First-principles data

When a (10-10)-oriented surface of beta-NTa2 is calculated with r²SCAN, the work function φ is 3.42 eV.
When CuSb4Y2 [C2/m] is calculated with r²SCAN+rVV10, the weighted surface energy γ̄ (Wulff shape) is 0.91 J/m^2, the relative area of the most exposed facet family in the Wulff construction is 20 %, the equilibrium crystal shape (ECS) flatness is 1.066, the elongation of the Wulff shape is 1, the sphericity Ψ of the equilibrium particle shape is 0.95 and the E_f of a 5 nm nanoparticle is -0.614 eV per atom.
When a neutral O vacancy (V_{O}) in BiCu2O4 [I41/a] (oxygen-rich environment) is calculated with r²SCAN, the ΔEf is 1.91 eV.
When a (131)-oriented surface of HfSiTa [Fmmm] is calculated with r²SCAN, the work function φ is 4.19 eV.
When BeSe4Zn3 [I-42m] is calculated with r²SCAN+rVV10, the density is 5.16 g/cc, the energy relative to competing phases is 9 meV/atom and the cohesive energy is 3.32 eV per atom.
We ran GW (G0W0@r²SCAN) on Ag2HgSiTeSe3 [Cm] (start: r²SCAN) and found that its calculated band-gap energy is 0.87 eV.
When HgNa2O2 [I4/mmm] is calculated with r²SCAN+rVV10, the heat of formation is -1.23 eV per atom.
When Ho2Rh3Ga [P-3m1] is calculated with r²SCAN, the mean formation energy of a set of vacancies is 0.55 eV.
We ran optB86b-vdW on AgBiCl6Cs2 double perovskite and found that its total magnetic moment per atom is 0.00 μB/atom.
We ran r²SCAN+rVV10 on ReO3-type F3Sc and found that its density is 2.60 g/cc and its cohesive energy is 5.99 eV per atom. Measurements on it find a density of 2.5 g/cm³ and a cohesive energy of 5.86 eV per atom (heats of formation).
When As3Ti5 [Pnma] is calculated with r²SCAN+rVV10, the modulus of elasticity in shear is 62 GPa and the Young's modulus is 164 GPa.
We ran r²SCAN on Ag2O3Si [P212121] and found that its self-trapped hole level depth is 0.74 eV and its hole self-trapping energy is 0.23 eV.